When Sr2Hf7O16 [#148] ((0001) plane strained biaxially by -0.75%) is calculated with GGA-PBE, the strain-induced change in total energy is 1.682 meV atom⁻¹ and the ⟨σ∥⟩ (tension positive) is -2.604 GPa.
We ran DFT-LDA on MgBi2HfO6 [#146] (cell parameters taken from MgBi2TiO6) and found that its calculated bandgap energy is 2.82 eV.